compound & space group & system & method & remark & result \\
\hline
Cs$_2$HgO$_2$(001) [I4/mmm]/Ge(100) [Fd-3m] & - & - & r2SCAN+rVV10 & - & ideal work of separation (W$_{sep}$) 0.211 J m⁻²; smallest cross-interface atomic separation 3.49 Å; interface dipole potential -1.50 eV \\
SrSnO$_3$–SrTi$_{0.25}$Ge$_{0.75}$O$_3$ heterointerface on a (001) AgTaO$_3$ substrate & - & - & a dielectric-dependent hybrid+SOC & this method failed a lab check: barrier for electrons & conduction band offset of SrTi$_{0.25}$Ge$_{0.75}$O$_3$ with respect to SrSnO$_3$ 0.274 eV \\
Pm-3m HoMg(100) on P4/mmm CoPt(001) & - & - & r2SCAN+rVV10 & - & ideal work of separation (W$_{sep}$) 4.60 J m⁻²; smallest cross-interface atomic separation 2.82 Å; V$_{CPD}$ -2.21 eV \\
NbN(10-10) [P-6m2]/NdGaO$_3$(001) [Pnma] & - & - & r2SCAN+rVV10 & this method failed a lab check: work of separation & ideal work of separation (W$_{sep}$) 1.14 J m⁻² \\
In$_{0.5625}$Al$_{0.1875}$Ga$_{0.25}$As$_{0.625}$P$_{0.375}$–InGaAs (In fraction 0.625) heterointerface on a (110) InP substrate & - & - & HSE06+SOC & - & conduction band offset of In$_{0.625}$Ga$_{0.375}$As with respect to In$_{0.5625}$Al$_{0.1875}$Ga$_{0.25}$As$_{0.625}$P$_{0.375}$ -0.302 eV; valence band offset of In$_{0.5625}$Al$_{0.1875}$Ga$_{0.25}$As$_{0.625}$P$_{0.375}$ with respect to In$_{0.625}$Ga$_{0.375}$As -0.267 eV; computed bandgap of In$_{0.5625}$Al$_{0.1875}$Ga$_{0.25}$As$_{0.625}$P$_{0.375}$ 1.12 eV; computed bandgap of In$_{0.625}$Ga$_{0.375}$As 0.553 eV \\
Pm-3m SmRh(110) on R-3m TlBiTe2(10-14) & - & - & r2SCAN+rVV10 & - & smallest cross-interface atomic separation 2.61 Å; interface dipole potential -0.862 eV \\
In(101) on top of Hf-terminated SrHfO$_3$(010) (orthorhombic perovskite structure) & - & - & r2SCAN+rVV10 with HSE06 band edges & - & n-type barrier height 2.06 eV \\
SrO(100) [Fm-3m] on top of BN(110) [F-43m], coincidence cell 2 & - & - & r2SCAN+rVV10 with HSE06 band edges & - & valence band offset of SrO with respect to BN 0.882 eV; conduction band offset of SrO with respect to BN -0.135 eV \\
Li(100) [Im-3m]/Nb$_3$Pt(100) [Pm-3n] & - & - & r2SCAN+rVV10 & - & ideal work of separation (W$_{sep}$) 2.26 J m⁻²; smallest cross-interface atomic separation 2.55 Å; V$_{CPD}$ -1.37 eV \\
In0.4375Ga0.5625As/In0.6875Al0.125Ga0.1875As on In0.75Al0.25As(001) & - & - & HSE06+SOC & - & conduction band offset of In$_{0.6875}$Al$_{0.125}$Ga$_{0.1875}$As with respect to In$_{0.4375}$Ga$_{0.5625}$As 0.0752 eV; valence band offset of In$_{0.4375}$Ga$_{0.5625}$As with respect to In$_{0.6875}$Al$_{0.125}$Ga$_{0.1875}$As 0.145 eV; computed bandgap of In$_{0.4375}$Ga$_{0.5625}$As 0.424 eV; computed bandgap of In$_{0.6875}$Al$_{0.125}$Ga$_{0.1875}$As 0.644 eV \\
CuBa$_2$O$_3$ & Immm & (001) surface plane & r²SCAN & - & specific surface energy 0.46 J m⁻² \\
I-42d AgInTe2(001) on Fd-3m Si(110), fit 4 & - & - & r2SCAN+rVV10 & - & ideal work of separation (W$_{sep}$) 1.51 J m⁻²; smallest cross-interface atomic separation 2.48 Å; interface dipole potential 0.406 eV \\
NbC(100) [Fm-3m]/BeAl$_2$O$_4$(010) [Pnma] & - & - & r2SCAN+rVV10 & - & smallest cross-interface atomic separation 2.15 Å; interface dipole potential -0.0781 eV \\
Ba$_2$ZrO$_4$(001) [I4/mmm] on top of InSb(100) [F-43m] & - & - & r2SCAN+rVV10 with HSE06 band edges & - & valence band offset of Ba$_2$ZrO$_4$ with respect to InSb -2.79 eV; conduction band offset of Ba$_2$ZrO$_4$ with respect to InSb 1.73 eV \\
I4/mmm MoSi2(001) on Fm-3m Li2O(111), fit 2 & - & - & r2SCAN+rVV10 & this method failed a lab check: work of separation & ideal work of separation (W$_{sep}$) 0.766 J m⁻² \\
RbSmS$_2$(0001) [R-3m] on top of Sb$_2$Te$_3$(0001) [R-3m] & - & - & r2SCAN+rVV10 with HSE06 band edges & 4f levels left out & valence band offset of RbSmS$_2$ with respect to Sb$_2$Te$_3$ 0.234 eV; conduction band offset of RbSmS$_2$ with respect to Sb$_2$Te$_3$ 3.11 eV \\